Simulation summary

When a δ-NbN(100)/tetragonal CsN3(112) stack is calculated with r²SCAN+rVV10, the closest atomic contact across the interface is 2.35 Å and the dipole-induced potential shift at the interface is 2.14 eV. When I-42d AgGaS2(101) on Pm-3m PbTiO3(110) is calculated with r²SCAN+rVV10, the work of separation (WoS) is 0.851 J/m2, the closest atomic contact across the interface is 1.83 Å and the dipole-induced potential shift at the interface is 0.293 eV. When a cubic Si(100)/cubic CdS(100) stack is calculated with r²SCAN+rVV10, the work of separation (WoS) is 1.85 J/m2, the closest atomic contact across the interface is 2.13 Å and the dipole-induced potential shift at the interface is -0.503 eV. When an orthorhombic MgB4(100)/monoclinic Ba2Bi2O5(10-1) stack is calculated with r²SCAN+rVV10, the work of separation (WoS) is 1.28 J/m2, the closest atomic contact across the interface is 1.36 Å and the dipole-induced potential shift at the interface is 1.98 eV. We ran r2SCAN on La4CoSn (space group C2/m) and found that its enthalpy of formation is -0.37 eV per atom. We ran r²SCAN, harmonic on Sc4Al2O (space group I4/mmm) and found that its r2SCAN wavenumber of the lowest Γ-point optical phonon (negative when imaginary) is 132 cm-1, its highest q = 0 phonon frequency from the analytic part of the r2SCAN dynamical matrix is 525 cm-1, its lowest r2SCAN phonon frequency at zone-boundary points q = G/2 (negative if imaginary) is 34 cm-1, its r2SCAN most negative phonon frequency (0 if no imaginary modes) is 0 cm-1, its maximum phonon energy ħω_max (r²SCAN) is 525 cm-1 and its r2SCAN phonon frequency averaged over all modes is 239 cm-1. When a hexagonal WC(10-10)/tetragonal Ta3B2(100) stack is calculated with r²SCAN+rVV10, the work of separation (WoS) is 5.28 J/m2, the closest atomic contact across the interface is 1.52 Å and the work function of WC minus that of Ta3B2 is 0.910 eV. We ran r²SCAN+rVV10 on P-3m1 Nd2O2S(0001) on F-43m GaAs(111)A, fit 2 and found that its work of separation (WoS) is 1.34 J/m2, its closest atomic contact across the interface is 2.00 Å and its dipole-induced potential shift at the interface is -1.19 eV. We ran r²SCAN+rVV10 on a bcc Na(110)/tetragonal Mo5Si3(110) stack, coincidence cell 3 and found that its work of separation (WoS) is 1.46 J/m2, its closest atomic contact across the interface is 3.08 Å and its work function of Na minus that of Mo5Si3 is -1.67 eV. We ran r²SCAN+rVV10 with HSE06 band edges on the zinc-blende AlSb(110)/trigonal SiO2(10-11) heterojunction, coincidence cell 2 and found that its ΔE_v (AlSb relative to SiO2) is 4.06 eV. When the TiO2(110) (P42/mnm)/4H SiC(10-10) heterojunction is calculated with r²SCAN+rVV10 with HSE06 band edges, the ΔE_v (TiO2 relative to SiC) is -1.33 eV and the ΔE_c (TiO2 relative to SiC) is -1.10 eV. When Al0.125Ga0.875As0.4375Sb0.5625/In0.5625Al0.4375As on InP(001) is calculated with HSE06 + SOC, the ΔE_c (In0.5625Al0.4375As relative to Al0.125Ga0.875As0.4375Sb0.5625) is -0.204 eV, the ΔE_v (Al0.125Ga0.875As0.4375Sb0.5625 relative to In0.5625Al0.4375As) is 0.636 eV, the calculated E_g(Al0.125Ga0.875As0.4375Sb0.5625) is 0.861 eV and the calculated E_g(In0.5625Al0.4375As) is 1.29 eV. When Sr3(AsO4)2 (space group R-3m) is calculated with TASK, the calculated E_g is 6.31 eV. When a bcc W(110)/cubic ScS(100) stack is calculated with r²SCAN+rVV10, the work of separation (WoS) is 2.26 J/m2, the closest atomic contact across the interface is 2.54 Å and the work function of W minus that of ScS is 2.35 eV. We ran r²SCAN+rVV10 with HSE06 band edges on the cubic InSb(100)/cubic Ge(100) heterojunction, coincidence cell 2 and found that its ΔE_v (InSb relative to Ge) is -0.247 eV and its ΔE_c (InSb relative to Ge) is -0.830 eV. When the interface of Ge with InSb is measured, the valence band offset is 0 eV (in size) and the conduction band offset is 0.5 eV (in size, (110) face, amorphous Ge overlayer, photoemission). We ran r²SCAN+rVV10 with HSE06 band edges on the cubic Li2Se(110)/tetragonal PbTiO3(100) heterojunction and found that its ΔE_v (Li2Se relative to PbTiO3) is 1.32 eV and its ΔE_c (Li2Se relative to PbTiO3) is 2.14 eV. We ran r²SCAN+rVV10 with HSE06 band edges on the cubic MgS(100)/stannite Ag2ZnSnS4(001) heterojunction and found that its ΔE_v (MgS relative to Ag2ZnSnS4) is -1.16 eV and its ΔE_c (MgS relative to Ag2ZnSnS4) is 1.35 eV. We ran r²SCAN+rVV10 on a tetragonal CuAl2(101)/hexagonal MoSe2(0001) stack (remark: this method failed a lab check: work of separation) and found that its work of separation (WoS) is 0.403 J/m2. When a NaTl-type LiGa(111)/TiSi2(010) (Fddd) stack is calculated with r²SCAN+rVV10, the work of separation (WoS) is 1.37 J/m2, the closest atomic contact across the interface is 2.50 Å and the work function of LiGa minus that of TiSi2 is -1.47 eV. When Hf2Te (space group P63/mmc) is calculated with r2SCAN, the rigidity modulus is 66 GPa and the modulus of elasticity in tension is 165 GPa. We ran r2SCAN on double perovskite Sr2CdWO6 (space group P21/c) and found that its magnetization M is 0.00 μ_B/atom. We ran r2SCAN on MnAl2Si (space group P42/mnm) and found that its bulk modulus B_0 is 131 GPa. When a cubic CoSi2(110)/orthorhombic SrBi2Ta2O9(100) stack is calculated with r²SCAN+rVV10, the closest atomic contact across the interface is 1.65 Å. We ran r²SCAN+rVV10 with HSE06 band edges on the hexagonal MnTe(10-10)/hexagonal CdS(10-10) heterojunction and found that its ΔE_v (MnTe relative to CdS) is 1.72 eV and its ΔE_c (MnTe relative to CdS) is 0.595 eV.